Calculated properties

Crystal, Space group, Case, Functional, Remark, Result, experimental value
Ta4FeRh(1 0 1) surface, P4/mcc, 5.9 Å film, r2SCAN, -, DOS near E_F (about ±0.2 eV) 0.991 states/eV per atom, -
Sn4SeSTe2, Pm, -, PBEsol, doubtful, "relative permittivity ε_r (electronic contribution, averaged over directions) 28.41; n_∞ (orientational average) 5.330", -
TlCrOsO6(11-20) surface, P312, 10.2 Å film, r2SCAN, -, electron affinity (EA) 5.99 eV, -
ZrVMoGa4, I-4m2, -, HSE06, -, shear sound speed (polycrystalline) 3.498 km/s; elastic Debye temperature θ_D 462.3 K, -
TiMo2Al8, Cm, -, r2SCAN, -, DOS near E_F (about ±0.4 eV) 0.405 states/eV per atom, -
α′-digallium trisulfide, Cc, "Sb at the Ga position (Sb_Ga) (site 1 of 2), 1 in 24", GAM, -, theoretical largest spacing between adjacent energy levels near the Fermi level 1.926 eV; theoretical electronic gap between occupied and empty levels 1.926 eV, undoped Ga2S3 (Cc): band gap = 2.8 eV
BaIn2O4, P21/m, "Ga at the In position (Ga_In) (site 1 of 2), 1 in 8", PBEsol, -, ΔE_sub -0.27 eV, -
CoSb2F12, P-1, "sheet, 2 layers", rVV10, -, maximum spin magnetic moment on a single atom 2.646 μ_B, -
ordered Cs0.25Rb0.75Au(10-10) surface, R-3m, 8.3 Å film, r2SCAN, -, ionization energy 3.80 eV, -
Ni6Sn4InBi, Amm2, -, SevenNet-l3i5 (machine-learned potential), -, compression modulus 107 GPa, -
In3GaAl3P7, Imm2, -, PBEsol, -, theoretical largest spacing between adjacent energy levels near the Fermi level 1.216 eV; theoretical electronic gap between occupied and empty levels 1.216 eV, -
ScPd5Te, P4/mmm, "P at the Te position (P_Te), 1 in 4", r2SCAN, -, a 4.071 Å; lattice parameter c 7.149 Å; average distance from the dopant site to its 8 nearest neighbors 2.509 Å; ΔV/V (per-atom volumes) -2.898 %, -
FeWO4Cl, P4/nmm, "freestanding sheet, 1 layer", TASK, not the ground state; doubtful, hole effective mass (harmonic mean over directions) 4.660 m0, -
MgPbSe2(11-20) surface, R3m, 8.0 Å film, r2SCAN, -, ionization energy 5.00 eV, -
PoHgSe2, C2/m, "freestanding sheet, 4 layers", HSE06+D3, -, electron affinity (EA) 4.28 eV, -
CoNi2Al2, -, "(10-11) slab, about 9 Å thick (on the ordered crystal's own axes)", r2SCAN, -, magnetic moment per atom 0.27 μ_B/atom, -
ZnTiO3 (zinc metatitanate), Cmc21, "(0 1 0) facet, 13.7 Å film", HSE06, -, ionization energy 7.07 eV, -
SrCuCo2F8(0 1 0) surface, Cmmm, 10.8 Å film, HSE06, -, electron affinity (EA) 4.87 eV, -
WRh3, P63/mmc, "As substituting for Rh, 1 in 18", PBEsol, -, ΔE_sub 1.25 eV, -
Mg3Ag3Zn2, Immm, -, PET-OMat-S (machine-learned potential), -, min. optical phonon freq. at Γ (imag. as negative) 21.68 cm⁻¹, -
ScCo4Al8, I4/mmm, "neutral missing Al atom (v_Al) (next to 5 Al, 4 Co and 1 Sc), 26-atom cell", r2SCAN, -, DOS near E_F (about ±0.4 eV) 0.676 states/eV per atom, -
SnS (stannous sulfide), P4/nmm, "(0 0 1) facet, 11.8 Å film", MACE-MPA-0 (machine-learned potential), -, specific surface energy 0.05 J/m², -
Mg3PdAl3Ge2(10-10) surface, P-62m, 17.5 Å film, WC, doubtful: it includes the strain energy of another functional's geometry, specific surface energy 0.98 J/m², -
ZrRh2Cu, P4/mmm, "neutral missing Rh atom (v_Rh), 32-atom cell", HSE06, doubtful, DOS near E_F (about ±0.4 eV) 0.414 states/eV per atom, -